Calculated properties

| crystal | space group | system | functional | remark | result | experiment |
|---|---|---|---|---|---|---|
| Ni3Fe intermetallic | P6_3/mmc | - | RPA@PBEsol | doubtful: it includes the strain energy of another functional's geometry | formation energy from the elements -0.11 eV per atom | - |
| Mn5Ni6Al intermetallic | Immm | - | PBEsol | - | magnetization M 1.75 μ_B/atom | - |
| FeBr3 (iron bromide) | R-3 | pressurized to 0.5 GPa | r2SCAN+rVV10 | - | volume per atom 26.4 Å³/atom | - |
| CoCd intermetallic | P6/mmm | parallel magnetic moments | r²SCAN | - | theoretical electronic band gap 0.00 eV | - |
| RbLi2BrCl2 | Immm | under uniaxial strain of +1.6% in the [010] direction, other dimensions fixed | N12-SX | - | theoretical electronic band gap 6.05 eV | - |
| FeSO4 | C2/c | on the lattice of CuSO4 | HSE06 | - | highest spin moment of any atom 3.704 Bohr magnetons | unstrained FeSO4 (orthorhombic, Cmcm): ordered moment = 4.1 μB (for Fe, 4.2 K) |
| PtAuSb2 | P-3m1 | - | WC | - | volume per atom 22.1 Å³/atom | - |
| Ca2Au4Zn3Ga intermetallic | P-4m2 | -4.5% uniaxial deformation along [110] | PBEsol | - | volume per atom 19.3 Å³/atom | - |
| Si2C3 | Imm2 | pressurized to 3 GPa | r2SCAN-L | - | electronic density of states near the Fermi level (within about 0.2 eV) 0.143 states/eV per atom | - |
| 2H-NbS2 | P6_3/mmc | initial structure trigonal prismatic 2H | r2SCAN+D3(BJ) | - | formation energy from the elements -1.28 eV per atom | NbS2 (phase not stated): formation enthalpy = -356 kJ/mol (298.15 K) |
| Zr4AlCN4 | Imm2 | - | N12 | doubtful: it includes the strain energy of another functional's geometry | formation energy from the elements -1.28 eV per atom | - |
| K3Ag3SbAs | R3m | pressurized to 4.5 GPa | r2SCAN+SOC | - | volume per atom 25.7 Å³/atom | - |